Calculated properties

Crystal & Space group & Theory & Result \\
\hline
FrPu2Cl6 & C2/m & r2SCAN+rVV10 & energy offset ΔE to the next same-spin valence band 0.37 eV \\
SrRh2O6 & P-31m, no. 162 & r2SCAN meta-GGA & energy offset ΔE to the next same-spin valence band 0.00 eV \\
CuFeAlO4 & P21 & r2SCAN+U & energy offset ΔE to the next same-spin valence band 0.00 eV \\
CuCrZrS4 & P2/m, no. 10 & r2SCAN meta-GGA & energy offset ΔE to the next same-spin valence band 0.01 eV \\
Na3La2UTe6 & C2/m, no. 12 & r2SCAN+rVV10 & energy offset ΔE to the next same-spin valence band 0.00 eV \\
Fr2VI5 & Fmm2, no. 42 & r2SCAN+U+rVV10 & energy offset ΔE to the next same-spin valence band 0.03 eV \\
FeTiO3 (ferrous titanate) & Cc, no. 9 & r2SCAN+U & energy offset ΔE to the next same-spin valence band 1.13 eV \\
CsAgF5 & Immm & r2SCAN meta-GGA & energy offset ΔE to the next same-spin valence band 0.74 eV \\
Rb2CuAuF6 & I4/mmm & r2SCAN meta-GGA & energy offset ΔE to the next same-spin valence band 0.62 eV \\
SrCr2(SeO3)4 & P2/m, no. 10 & r2SCAN+U & energy offset ΔE to the next same-spin valence band 0.00 eV \\
MnGaAlSe4 & I-4 & r2SCAN+rVV10 & energy offset ΔE to the next same-spin valence band 0.03 eV \\
Cs2Pa3PuO12 & R-3m, no. 166 & r2SCAN meta-GGA & energy offset ΔE to the next same-spin valence band 0.00 eV \\
Na2RuBr6 & P21/c, no. 14 & r2SCAN+rVV10 & energy offset ΔE to the next same-spin valence band 0.00 eV \\
KGdSeS & R3m, no. 160 & r2SCAN+rVV10 & energy offset ΔE to the next same-spin valence band 0.00 eV \\
Na2MgPuTe4 & P2/m, no. 10 & r2SCAN+rVV10 & energy offset ΔE to the next same-spin valence band 0.01 eV \\
K5CoO2Se & P4/mmm, no. 123 & r2SCAN+rVV10 & energy offset ΔE to the next same-spin valence band 0.01 eV \\
Rb2ScNpSe4 & P2/m, no. 10 & r2SCAN+rVV10 & energy offset ΔE to the next same-spin valence band 0.35 eV \\
HgMn(SCN)4 & I-4, no. 82 & r2SCAN meta-GGA & energy offset ΔE to the next same-spin valence band 0.18 eV \\
MnNbO4 & Pm, no. 6 & r2SCAN+U & energy offset ΔE to the next same-spin valence band 0.65 eV \\
KCu2Mg2V3O12 & C2/c, no. 15 & r2SCAN meta-GGA & energy offset ΔE to the next same-spin valence band 0.11 eV \\
CsMgMnBr5 & C2/c, no. 15 & r2SCAN+U+rVV10 & energy offset ΔE to the next same-spin valence band 0.00 eV \\
PuO2(O2)·4H2O & C2/c, no. 15 & r2SCAN+rVV10 & energy offset ΔE to the next same-spin valence band 0.00 eV; magnitude of the VBM offset between spin channels 0.08 eV \\
Bi2AuF12 & P-1, no. 2 & r2SCAN+rVV10 & energy offset ΔE to the next same-spin valence band 0.44 eV \\
MnWN2 & Pbcm & r2SCAN meta-GGA & energy offset ΔE to the next same-spin valence band 0.24 eV \\